First-principles data

Q: What does rev-vdW-DF2 give for BuSH adsorbed on TiN(111), with a full layer of O in the places of the next N (coverage 1.08 per nm², intact) (remark: an idealized termination)?
A: The shortest interfacial S-Ti bond, adsorbate S to substrate Ti is 2.71 angstrom.